Simulation summary

parallel bilayer WS2 on the sliding pathway with initial state AbA BcB and final state AbA CaC, +2% in-plane biaxial strain, sites labeled bottom to top, uppercase for anions and lowercase for cations by rev-vdW-DF2 (remark: not checked against measurements; sensitive to the choice of valence shells) → binding energy between the layers 21.92 meV Å⁻², sliding activation barrier Ea 16.56 meV per unit cell, sliding energy barrier per unit area 1.829 meV Å⁻², maximum interlayer shear stress 497 MPa
bilayer heterojunction with a PtS2 top layer and a polar CuInP2S6 bottom layer, (√3×√3)R30° on (1×1), polar layer strained to fit, with PtS2 on its Cu-bearing face and its dipole pointing toward that face by r²SCAN+rVV10 (remark: not checked against measurements) → binding energy between the layers 19.14 meV Å⁻², interlayer distance between facing atomic planes 3.010 Å, ΔV (vacuum above minus vacuum below) 0.421 V, electron transfer to PtS2 from the polar layer 5.52 ×10¹² cm⁻²
bilayer of GaSe-type In2SSe (Se-In-In-S from the bottom) on InSe sliding from AbbA BccB to AbbA CaaC stacking, site letters run upward, cations lowercase and anions uppercase, layers constrained to equal in-plane lattice constants by optB86b-vdW (remark: not checked against measurements; sensitive to the choice of valence shells) → interlayer binding energy (in AbbA CaaC stacking) 18.94 meV/Å², sliding barrier (out of AbbA CaaC stacking) 19.03 meV per unit cell, sliding barrier per area (out of AbbA CaaC stacking) 1.386 meV/Å², sliding barrier (out of AbbA BccB stacking) 18.63 meV per unit cell, peak interlayer shear stress (out of AbbA CaaC stacking) 302 MPa
5-layer stack of BN in Ab Bc Ca Ab Ca stacking, sites labeled bottom to top, uppercase for anions and lowercase for cations by LDA (remark: not checked against measurements; the LDA lacks long-range dispersion) → layer-layer binding energy per vdW interface 10.28 meV Å⁻²
multilayer MoSe2 (N = 4) with an AbA–CaC–AcA–CbC stacking arrangement, sites labeled bottom to top, uppercase for anions and lowercase for cations by LDA (remark: not checked against measurements; the LDA lacks long-range dispersion) → layer-layer binding energy per vdW interface 13.11 meV Å⁻²
bilayer heterojunction with a MoS2 top layer and a polar CuInP2Se6 bottom layer, commensurate 2×2/1×1 heterobilayer, strain applied to the polar layer, whose dipole points at MoS2 on its Cu side by optB86b-vdW (remark: not checked against measurements) → binding energy between the layers 21.97 meV Å⁻², interlayer distance between facing atomic planes 3.280 Å, ΔV (vacuum above minus vacuum below) 0.220 V
bilayer heterojunction with a MoS2 top layer and a polar CuBiP2S6 bottom layer, commensurate 2×2 on 1×1 cell with the polar layer strained, its dipole moment away from MoS2, contact on the side without Cu by optB86b-vdW (remark: not checked against measurements) → binding energy between the layers 19.82 meV Å⁻², interlayer distance between facing atomic planes 3.240 Å, ΔV (vacuum above minus vacuum below) -0.342 V
bilayer of α-In2Se3 (fourfold side down) on α-In2Se3 (fourfold side up) sliding from AcBbA BaAcB to AcBbA CbBaC stacking, sites labeled bottom to top, uppercase for anions and lowercase for cations by rev-vdW-DF2 (remark: not checked against measurements; sensitive to the choice of valence shells) → interlayer binding energy (in AcBbA CbBaC stacking) 16.12 meV/Å², peak interlayer shear stress (out of AcBbA CbBaC stacking) 378 MPa